orthorhombic Hf2YKO6 in Amm2 / revPBE / volume: 14.3 Å³ per atom
CdZn4SSe4 in Imm2 / DFT-PBE / volume: 24.0 Å³ per atom
trigonal InBSb2 in P3m1, pressurized to 1.5 GPa / WC / density of states within about 0.2 eV of the Fermi level: 0.264 states/eV per atom / mean Fermi velocity: 5.248 10⁵ m/s
Sc2HfGeO7 in Cm, at 5 GPa / MACE-MPA-0 (machine-learned potential) / volume: 11.4 Å³ per atom
rhombohedral GaIn2ScO6 in R-3, R-3-ordered, unlike-pair fraction 100% / DFT-PBE / volume: 12.1 Å³ per atom
tetragonal AuPt in P4/mmm / PBEsol+SOC / density of states within about 0.2 eV of the Fermi level: 0.727 states/eV per atom / mean Fermi velocity: 5.135 10⁵ m/s
cubic ordered TiHg0.5Cd0.5 in Fm-3m / MACE-MPA-0 (machine-learned potential) / lowest optical phonon at the zone centre (negative if imaginary): 88.60 cm⁻¹
monoclinic ordered VGe0.25Si1.75 in C2 / DFT-PBEsol / density of states within about 0.4 eV of the Fermi level: 0.503 states/eV per atom
trigonal ordered In0.25Ga0.75Se in P3m1, (0001)-plane biaxial strain: -1.5% / DFT (r2SCAN) (remark: doubtful) / electron effective mass: 0.13 electron masses
In5AlSb6 in Cm / DFT-PBEsol / formation energy: -0.08 eV per atom
orthorhombic InCuSiO4 in I2_12_12_1 / MACE-MPA-0 (machine-learned potential) (remark: doubtful: it relaxed to a cell whose proportions differ from the given one's by over 8%) / lowest optical phonon at the zone centre (negative if imaginary): -72.69 cm⁻¹
trigonal AlInGa2Sb4 in P3m1 / DFT-PBEsol / bulk modulus: 49 GPa